DFT results

formula	space group	theory	result
BaSb	C2/m	DFT-PBEsol	volume per atom 38.1 Å³ per atom
Ir₃RuTe₈	R3̄	DFT-r2SCAN	N(E) within ~0.4 eV of EF 0.608 states/eV per atom
AlZr₄	I4/mmm	PET-OMat-S (machine-learned potential)	lowest optical-branch frequency at the BZ center (negative for an imaginary mode) 81.31 1/cm
WZn₇	Fm3̄m	DFT-r2SCAN	volume per atom 14.3 Å³ per atom